First-principles data

α-quartz GeO2, Li substituting for Ge (LiGe), with the pure elements as reservoirs by HSE06 (remark: not checked against measurements) => defect formation energy of the -2 charge state for E_F at the valence band edge 13.19 eV, defect formation energy of the -3 charge state for E_F at the valence band edge 17.88 eV